Simulation summary

Compound	System	Functional	Remark	SAM thickness (uncoated surface's top atom to molecules' top atom, H atoms excluded) [Å]
clean Ni(111) single-crystal surface	ordered monolayer of the thiol C11H25NS (R-SH → RS* + ½ H2, R = 11-aminoundecyl), Γ = 3.85 molecules nm⁻², 1/cell	rev-vdW-DF2	this kind of calculation missed its lab check	12.0
clean Re(0001) single-crystal surface	ordered monolayer of the phosphonic acid C12H27O3P (R-PO(OH)2 → RPO3H* + ½ H2, R = dodecyl), Γ = 3.81 molecules nm⁻², 1/cell	rev-vdW-DF2	this kind of calculation missed its lab check	13.3
clean GaN(10-10)	ordered monolayer of the phosphonic acid C11H25O3P (R-PO(OH)2 → RPO3H* + H*, R = undecyl, H* on a surface anion), Γ = 3.04 molecules nm⁻², 1/cell	rev-vdW-DF2	this kind of calculation missed its lab check; protons moved, so the layer isn't quite the equation's product	10.7
clean Pt(111) single-crystal surface	ordered monolayer of the phosphonic acid C6H6F9O3P (R-PO(OH)2 → RPO3H* + ½ H2, R = 1H,1H,2H,2H-perfluorohexyl), Γ = 3.75 molecules nm⁻², 1/cell	rev-vdW-DF2	this kind of calculation missed its lab check	10.7
clean rutile TiO2(110)	ordered monolayer of the carboxylic acid C11H5F17O2 (R-COOH → RCOO* + H*, R = 1H,1H,2H,2H-perfluorodecyl, H* on a surface anion), Γ = 3.49 molecules nm⁻², 2/cell	rev-vdW-DF2	this kind of calculation missed its lab check; sensitive to the slab's thickness; protons moved, so the layer isn't quite the equation's product	14.5
clean Ir(111) single-crystal surface	ordered monolayer of the amine C8H19N (R-NH2 → RNH2*, R = octyl), Γ = 4.49 molecules nm⁻², 2/cell	rev-vdW-DF2	this kind of calculation missed its lab check	10.5
clean Au(111) single-crystal surface	ordered monolayer of the carboxylic acid C11H5F17O2 (R-COOH → RCOO* + ½ H2, R = 1H,1H,2H,2H-perfluorodecyl), Γ = 2.75 molecules nm⁻², 1/cell	rev-vdW-DF2	this kind of calculation missed its lab check; without the herringbone reconstruction	12.4
clean Rh(111) single-crystal surface	ordered monolayer of the alcohol C4H10O (R-OH → RO* + ½ H2, R = butyl), Γ = 4.6 molecules nm⁻², 2/cell	rev-vdW-DF2	this kind of calculation missed its lab check	5.8
clean Co(0001) single-crystal surface	ordered monolayer of the phosphonic acid C18H39O3P (R-PO(OH)2 → RPO3* + H2, R = octadecyl), Γ = 3.17 molecules nm⁻², 1/cell	rev-vdW-DF2	this kind of calculation missed its lab check	15.1
clean rutile SnO2(110)	ordered monolayer of the phosphonic acid C6H6F9O3P (R-PO(OH)2 → RPO3H* + H*, R = 1H,1H,2H,2H-perfluorohexyl, H* on a surface anion), Γ = 2.33 molecules nm⁻², 1/cell	rev-vdW-DF2	this kind of calculation missed its lab check; sensitive to the slab's thickness; protons moved, so the layer isn't quite the equation's product	6.6
bare CoSi2(111), ending in a Si-Co-Si trilayer	ordered monolayer of the carboxylic acid C7H6O2 (R-COOH → RCOO* + ½ H2, R = phenyl), Γ = 3.28 molecules nm⁻², 2/cell	rev-vdW-DF2	this kind of calculation missed its lab check	6.4
bare RuO2(110)	ordered monolayer of the thiol C18H38S (R-SH → RS* + H*, R = octadecyl, H* on a surface anion), 2.55 molecules per nm², 1 per cell	rev-vdW-DF2	this kind of calculation missed its lab check; r2SCAN+rVV10's magnetism here may be an artefact; without spin, though the layer may be magnetic	11.5